Li6SbO5I (space group F-43m, No. 216) was studied in vdW-DF2, where its m_e* equals 0.47 m₀. wolframite-type MgMoO4 was studied in LDA, where its m_e* equals 1.82 m₀. Sr2ScTaO6 (space group I4/m, No. 87) was studied in PBEsol, where its m_e* equals 0.71 m₀. Within r²SCAN+D3(BJ)-ATM, LaScSe2O2 (space group Aea2, No. 41) is found to have a m_e* of 0.45 m₀. Sr2CaSnTe4 (space group P2/m, No. 10) was studied in PBEsol (remark: doubtful), where its m_e* equals 0.37 m₀. Within TASK, Zn4SSe2Te (space group Pmm2, No. 25) is found to have a m_e* of 0.18 m₀. CdAlInSeTe3 (space group P1) was studied in LDA, where its m_e* equals 0.12 m₀. Within PBEsol, CsLiTe (space group Pnma, No. 62) is found to have a m_e* of 0.28 m₀. Zn4Se3Te (space group R3m) was studied in LDA, where its m_e* equals 0.08 m₀. Within HSE06, K2ZrWO6 (space group Fm-3m) (remark: doubtful) is found to have a m_e* of 0.47 m₀. Within r²SCAN, NaTl2AlF6 (space group Fm-3m, No. 225) is found to have a m_e* of 0.47 m₀. SrSiSO6 (space group P312, No. 149) was studied in PBEsol, where its m_e* equals 0.62 m₀. Within PBEsol, B12AsP (space group R3m, No. 160) is found to have a m_e* of 0.36 m₀. Within PBEsol, Li3AgAu2At6 (space group P31m) (remark: doubtful: the gap is so narrow that the bands may be inverted) is found to have a m_e* of 0.05 m₀. CsRbCa2As2 (space group P4mm, No. 99) was studied in WC, where its m_e* equals 0.21 m₀. PbHgSe2 (space group R3m) was studied in LDA, where its m_e* equals 0.42 m₀. SrZrO2Te (space group P4mm) was studied in TASK, where its m_e* equals 0.44 m₀. Ca2SnSe4 (space group Pbam, No. 55) was studied in r²SCAN, where its m_e* equals 0.30 m₀. SrSn4Se2S3 (space group Immm, No. 71) was studied in r²SCAN (remark: doubtful: the gap is so narrow that the bands may be inverted), where its m_e* equals 0.15 m₀. Within HLE17, Mg4BiSbN6 (space group Cm, No. 8) is found to have a m_e* of 0.28 m₀. Mg4ZnO5 (space group R-3m) was studied in mBJ, where its m_e* equals 0.49 m₀. Within GFN1-xTB (tight binding), ZrSi3C4 (space group Amm2) is found to have a m_e* of 1.75 m₀. Cd2YAsO6 (space group R3, No. 146) was studied in r²SCAN, where its m_e* equals 0.30 m₀. Ga7N3As4 (space group R3, No. 146) was studied in optB88-vdW, where its m_e* equals 0.03 m₀. Within r²SCAN, NaAgS (space group Cmme, No. 67) is found to have a m_e* of 0.45 m₀. Cd2Mg2STe2Se (space group Amm2) was studied in r²SCAN, where its m_e* equals 0.18 m₀. HfPd2O6 (space group P-31m, No. 162) was studied in vdW-DF-cx, where its m_e* equals 0.51 m₀. Within rVV10, Te2As2S (space group R-3m) is found to have a m_e* of 0.08 m₀. Within r²SCAN, MgCdZn2O4 (space group P-42m) is found to have a m_e* of 0.22 m₀. Within LDA, Cs2Pb2STe2 (space group C2/m, No. 12) is found to have a m_e* of 0.64 m₀. MgHgZn2S4 (space group R3m, No. 160) was studied in PBEsol, where its m_e* equals 0.14 m₀. MgCaGe2P4 (space group I-4, No. 82) was studied in PBEsol, where its m_e* equals 0.18 m₀.